Computed values

r²SCAN run on Pt4NiAg [P4/mmm], (001)-layered antiferromagnetic order finished: electronic density of states near the Fermi level (within about 0.4 eV) = 0.891 states/eV per atom, max. atomic spin moment ms = 1.040 Bohr magnetons, energy with respect to the ferromagnetically initialized state = -4.95 meV per Ni atom
PET-OMat-S (machine-learned potential) run on Ti4CrMoFe2 [P4/mmm] finished: c44 = 59.77 GPa, Poisson's ratio (Hill) = 0.312, aggregate compressional wave velocity VP = 6.027 km s⁻¹, speed of sound (shear waves, polycrystal) = 3.148 km s⁻¹, θD from elastic constants = 433.9 K
PBEsol+SOC run on C14H24N2NiO15P4 [C2/c] finished: net magnetic moment μ = 0.03 Bohr magnetons per atom
BEEF-vdW run on Au3AsSe4 [P-43m] finished: enthalpy of formation = 0.10 eV/atom
GGA-PBEsol run on TiVO4 [Pmc21] finished: mass per unit volume = 4.149 g/cc, average nearest-neighbor distance ⟨dNN⟩ = 1.850 angstrom, unit-cell edge length a = 2.892 angstrom, b-axis length = 4.862 angstrom, lattice parameter c = 9.270 angstrom, avg. NN distance at the Ti site (6 neighbors) = 1.956 angstrom
MACE-MPA-0 (machine-learned potential) run on Ru2Ir9Co [P4/mmm] finished: volume = 14.1 Å³/atom
HSE06+D3 run on GeIBr2 [C2/m], external pressure of 2 GPa finished: theoretical band gap Eg = 3.05 eV
SCAN run on Hf3Sn [Pm-3m] finished: electronic density of states near the Fermi level (within about 0.2 eV) = 0.883 states/eV per atom, average Fermi velocity = 3.410 10⁵ m/s
PBEsol+DMFT run on Sc4Co2NiZn [R-3m] finished: long-time d-shell moment in the paramagnet (maximum over sites) = 0.279 Bohr magnetons, max. d-shell μ_inst = 1.437 Bohr magnetons, QP mass enhancement = 1.327
HSE06 run on In3GaPAs3 [Cm] finished: theoretical band gap Eg = 0.65 eV
PET-MAD-S 1.6 (machine-learned potential) run on α-TiPt, -1% isotropic strain within the (100) plane finished: E_strain = 3.421 meV atom⁻¹, direction-averaged in-plane stress σip (positive for tension) = -3.659 GPa
r²SCAN run on Ti5TaRu6 [Cmmm] finished: mass per unit volume = 9.675 g/cc, average nearest-neighbor distance ⟨dNN⟩ = 2.660 angstrom, unit-cell edge length a = 4.368 angstrom, b-axis length = 13.09 angstrom, lattice parameter c = 6.164 angstrom, average distance from the Ru site to its first coordination shell = 2.755 angstrom
GGA-PBEsol run on CuInSb [I4mm] finished: electronic density of states near the Fermi level (within about 0.2 eV) = 0.396 states/eV per atom
HISS+SOC run on Cd3Zn5S6Te2 [P3m1] finished: theoretical band gap Eg = 1.24 eV
r²SCAN run on CrAu5 [C2/m], +2% uniaxial strain along [001], other dimensions held finished: electronic density of states near the Fermi level (within about 0.4 eV) = 0.346 states/eV per atom, max. atomic spin moment ms = 3.915 Bohr magnetons
GGA-PBEsol run on TiTaV2O6 [R3] finished: theoretical band gap Eg = 0.00 eV